| Formula | System | Method | Remark | Change in adsorption energy from the clean surface (positive if weaker) [eV] |
|---|---|---|---|---|
| CH₃CH(CH₃)OH adsorbed on the (111) surface of Rh precovered with 2.5 Me-amd per nm² | 1.57 nm² cell, Me-amd: N,N'-dimethylacetamidinate | RPBE//rev-vdW-DF2 | the same calculation in rev-vdW-DF2 missed its lab check on clean surfaces; the clean surface's cell may differ in width; it binds differently on the clean surface | 0.31 |
| Al(C₂H₅)₃ adsorbed on (110)-oriented, Al/Ir-terminated IrAl after prior adsorption of 6.8 Cl atoms per nm² | slab cell with a surface area of 1.02 nm² | RPBE//rev-vdW-DF2 | the same calculation in rev-vdW-DF2 missed its lab check on clean surfaces; an adsorbed state may be short-lived; it may split as it lands; a bond is so stretched that an adsorbate may be little more than its pieces; it binds differently on the clean surface | 0.88 |
| Ir(CH₂CHCH₂)₃* on CO-precovered Ir(111), 5.6 CO nm⁻² | slab cell with a surface area of 1.61 nm² | optB88-vdW//rev-vdW-DF2 | the same calculation in rev-vdW-DF2 missed its lab check on clean surfaces; it binds differently on the clean surface | -0.02 |
| Co(CH₂CHCH₂)(CO)₃(ads) on (Co,Si)-terminated CoSi(100) with N(CH₃)₂(ads) already present at 2.6 nm⁻² | slab cell with a surface area of 1.56 nm² | r²SCAN+rVV10//rev-vdW-DF2 | the same calculation in rev-vdW-DF2 missed its lab check on clean surfaces; an adsorbed state may be short-lived; the energy of spin polarization is rev-vdW-DF2's; the slab's lower magnetic state isn't used | 0.39 |